- Ti5ZnSb2(101) surface (I4/mcm, #140), 4.6 Å film: r²SCAN+SOC near-Fermi-level density of states (DOS, window half-width ≈ 0.2 eV) 1.185 states/eV per atom
- NaIrS2 (P-3m1), (11-20) surface, 9.1 Å film: PBEsol EA 4.23 eV
- Au4GaSnSb2 (I4/mmm), (100) surface, 8.4 Å film: HSE06 computed bandgap energy 0.00 eV
- CdHgMg4S4Se2 (Pm): PET-OMAD-S (machine-learned potential) polycrystalline transverse sound velocity 1.996 km/s, Debye temperature ΘD from the average sound velocity 230.6 K
- Li6S2Se (C2/m, #12): PBEsol computed widest band gap in the vicinity of the Fermi level 2.989 eV, computed energy separation between the highest filled and lowest empty states 2.989 eV
- CaMgO2, (010) film, about 9 Å thick, with Cd for the outermost Mg: PBEsol computed Eg (direct) 2.698 eV
- V2CdBr6 (C2/m, #12), sheet, 1 layer: r²SCAN+D3(BJ) (remark: not the ground state) cleaving energy 0.22 J/m2
- Cs2HgI4 (P21), Br substituting for I (site 3 of 4), 1 in 16: r2SCAN unit cell dimension a 7.998 Å, cell length b 8.432 Å, length of lattice vector c 11.04 Å, avg. dopant–NN distance 2.709 Å, volumetric strain based on volume per atom -1.235 %
- Mg4La2PtAg (Amm2, #38), neutral missing lanthanum atom (V_La) (next to 3 Ag and 10 Mg), 32-atom cell: MS2 near-Fermi-level density of states (DOS, window half-width ≈ 0.4 eV) 0.600 states/eV per atom
- YInSe2 (R-3m, #166): HSE06 computed widest band gap in the vicinity of the Fermi level 1.276 eV, computed energy separation between the highest filled and lowest empty states 1.276 eV
- Ti5VGa6(001) surface (Immm, #71), 17.5 Å film: HSE06 (remark: doubtful: it includes the strain energy of another functional's geometry) surface energy γ 1.60 J/m2
- Cs4CrS4 (I-42m): r2SCAN formation energy -1.23 eV per atom